Task: estimate the HSE06 (partly with r2SCAN force constants) + T-matrix result for a W atom occupying a Ge lattice site (W(Ge)) in rutile germania (defect charge +1, spin magnetic moment 1 μB) (remark: not checked against measurements; the defect's scattering is probably a little low; a charged defect's resonance can depend on the cell's size; leaves out scattering by the defect's spin or reorientation).
Answer: lowest resonance frequency in phonon scattering from the phase shifts, including broad resonances 3.8 THz

Q: What does DFT-r2SCAN give for F at an interstitial site in amorphous Ga-Zn oxide (Ga:Zn = 1:2 at. ratio) (defect charge -1, fluoride anion with one Ga–F bond of 1.96 Å and two Zn–F bonds of 2.05 and 2.42 Å) (remark: a learned potential made the glass)?
A: The highest local vibrational mode frequency of the defect (harmonic, frozen host) is 397 cm⁻¹ and the Bader charge on that F atom is -0.80 e.

Task: estimate the r2SCAN+rVV10//rev-vdW-DF2 result for Si₂Cl₆ on silicon-terminated CoSi₂(111) with a pre-existing acetylacetonate (acac) coverage of 3.4 per nm² (1.49 nm² cell, acac: acetylacetonate) (remark: the same calculation in rev-vdW-DF2 missed its lab check on clean surfaces; the surface itself rearranges; the layer rearranges into a lower form than its reference; the layer has a lower arrangement that the search missed; the clean surface's cell may differ in width).
Answer: E_ads − E_ads(clean surface), positive if weaker 0.03 eV

Task: estimate the transition-state theory on r2SCAN+rVV10 result for a single Si atom adsorbed on clean GaAs(110) (remark: this method missed its lab check on barriers; the adatom is metastable, as it's lower once it enters or rearranges the surface).
Answer: hopping rate per path in the easiest direction at 25 °C 3300 s⁻¹, hopping rate per path in the easiest direction at 100 °C 220000 s⁻¹, hopping rate per path in the easiest direction at 250 °C 2.7e+07 s⁻¹ and hopping rate per path in the easiest direction at 400 °C 3.9e+08 s⁻¹

Task: estimate the r2SCAN with half a core hole result for an O atom (neighbours Ga at 1.79 Å (which has 4 O), Ga at 1.83 Å (4 O), In at 2.08 Å (5 O)) in a-InGaO (In:Ga = 1:2) (defect-free, melt-quenched sample 7, broadened by 1 eV, energy scale aligned to the experimental peak of ZnO) (remark: such values missed their lab check; a learned potential made the glass).
Answer: rising-edge energy at 0.25 Mb in the O K-edge absorption spectrum 532.98 eV, centre of gravity of the oxygen K-edge X-ray absorption spectrum over 528–548 eV 539.51 eV, energy position of peak 1 of 4 in the O K-edge X-ray absorption near-edge structure 535.4 eV, energy of the 2nd of 4 peaks in the O K-edge XANES 536.8 eV, E_peak (O K-edge absorption, peak 3 of 4) 538.5 eV and position of the 4th of 4 absorption peaks at the O K edge 544.9 eV

Q: What does r2SCAN+rVV10 with HSE06 band edges give for vanadium (V, which isn't a vacancy) on Sb's site in orthorhombic Sb2Se3 (space group Pnma) (on the 4c site with 5 Se neighbours at a mean 2.84 Å) (remark: a further charge may be stable; this method missed its lab check)?
A: The lowest charge state that is stable is -1 e.

Q: What does HSE06//r2SCAN+rVV10 give for the removal of one surface atom as MgCl2(g) on HCl-covered MgO(100) (8.5 HCl/nm², initially bare) (lateral cell area of 1.41 nm²) (remark: not checked against measurements; a rebuilt layer, which a real surface needn't reach; an upper bound)?
A: The minimum removal energy over the sites sampled, any ligands coming from the surface is 2.83 eV.

Q: What does DD-RSH-CAM give for a Bi atom occupying a Sb lattice site (Bi(Sb)) in α-antimony(III) telluride (remark: this method missed its lab check)?
A: The single stable charge state of the dopant is 0.00 e.

Task: estimate the HSE06 ΔSCF on r2SCAN+rVV10 geometries result for a Cl atom (in CH3AlCl; bonded to Al, and to La of the surface; accepting 2 H bonds from O) of the adsorbed product of the step O-H* + AlMe2Cl → O-AlMeCl* + CH4 on hydroxylated hexagonal La2O3(0001), with 10.0 OH per nm² (coverage 0.83 per nm²) (remark: not checked against measurements; one of several forms of this termination; the surface is metastable, as it has a lower form; the product may have lower forms; a little less sure, as it converged slowly).
Answer: Cl 2p3/2 core-level shift vs. gas-phase dimethylaluminum chloride (Cl bonded to Al) -2.37 eV

Q: What does DFT-PBEsol give for Ni diffusion along the Σ3 (112)[1-10] symmetric tilt grain boundary in fcc Al (remark: the same calculation in r2SCAN missed its lab check)?
A: The relative stability of substitutional Ni (energy above the lowest-energy Ni state there) is 0.24 eV, the energy of the Ni_Al–V_Al pair relative to the most stable Ni state there is 0.55 eV and the relative energy of the Ni interstitial or interstitialcy, referenced to the most stable Ni state there is 0.00 eV.

Task: estimate the ωB97M-V/SMD//B3LYP-D4 result for the aqueous cleavage of the Ga-O bond of Ga(OH)2(H2O)-OIn(OH)2(H2O) (a cluster model of an oxide of In, Ga, Zn or Sn, such as IGZO or ITO) by H2O2 (keeping its O-O bond) (3 further explicit waters, etchant at 1 mol/L, a path on which the metal first binds the new group) (remark: this method missed its lab check; includes the metal's uptake of water; the metal may hold too few waters; forms with a further bridge, which can be much lower, were left out).
Answer: Eel(reactant complex) − Eel(separated reactants) -119.8 kJ mol⁻¹, electronic energy ΔE of transition state 1 (hydrogen transfer and Ga–O bond formation) referenced to the free reactants -88.3 kJ mol⁻¹, reaction intermediate electronic energy (bond not yet cleaved, incoming non-water group coordinated to the metal, zero at infinitely separated reactants) -112.1 kJ mol⁻¹ and electronic energy of the gallium–oxygen bond cleavage transition state (TS2) referenced to the infinitely separated reactants -73.7 kJ mol⁻¹

Q: What does transition-state theory on RPBE with r2SCAN+rVV10's prefactor give for a single Pd adatom on Mg(0001) (remark: the same calculation in r2SCAN+rVV10 missed its lab check on barriers; only a scale, as the barrier is under 3 kT)?
A: The hopping rate per path in the easiest direction at 25 °C is 1.5e+11 s⁻¹, the hopping rate per path in the easiest direction at 100 °C is 2.4e+11 s⁻¹, the hopping rate per path in the easiest direction at 250 °C is 4.3e+11 s⁻¹ and the hopping rate per path in the easiest direction at 400 °C is 5.9e+11 s⁻¹.

Q: What does r2SCAN+rVV10 on rescaled r2SCAN geometries give for the bound P–vacancy pair, with the vacancy on the Ti site, in TiAlN₂ (space group I4₁/amd) (P coordinated to 3 N, one Al atom shifted from its own site onto the Ti sublattice) (remark: not checked against measurements; the small cell strains the interstitial, raising its energy; the lone vacancy reconstructs, with one Al atom moved from its own site to a site of Ti)?
A: The interstitial P–vacancy binding energy without zero-point correction (positive = attractive) is 3.67 eV and the trapping energy of interstitial phosphorus at the vacancy (positive if trapping is favourable, including r2SCAN zero-point energy) is 3.69 eV.

Q: What does RPBE give for Sb substituting for Si at the metastable form of the coincidence interface of Si-terminated NiSi2(111) with N-terminated TiN(111) (one solute atom per 0.88 nm², matched at 7:12 surface cells, rotated by 10.9°, TiN strained by -2.8% and -2.8%) (remark: the same calculation in r2SCAN missed its lab check; an idealized interface, with no sites tried inside the TiN; the clean interface may be only metastable; the fracture surfaces are metastable; the conductor would break within itself first)?
A: The effect of solute on work of separation, per solute atom, Rice-Wang (positive = cohesion-enhancing, negative = embrittling), TiN-side fracture surface carrying the solute is -1.65 eV.

Task: estimate the r2SCAN with semicore states result for a Ga atom (bonded to 4 O at 1.81 to 1.88 Å) (the 3rd highest in coupling of 4 such) in a-GaZnO (Ga:Zn = 5:1) (quenched sample no. 6, free of defects) (remark: such values missed their lab check; a learned potential made the glass).
Answer: quadrupole interaction constant C_Q of the ⁷¹Ga nucleus 14.3 MHz

Task: estimate the DFT-r2SCAN result for a Zn atom (bonded to 3 O; 3.15 Å from the defect) at an O vacancy (charge 0; the missing O was bonded to 2 Ga and 1 Zn; nearest metals Ga at 1.5 Å, Ga at 1.7 Å, Zn at 2.6 Å, Zn at 3.2 Å and Ga at 3.6 Å) in amorphous Ga-Zn oxide (Ga:Zn = 2:1) (remark: such values missed their lab check; a learned potential made the glass).
Answer: ⁶⁷Zn C_Q 51.9 MHz and ηQ 0.49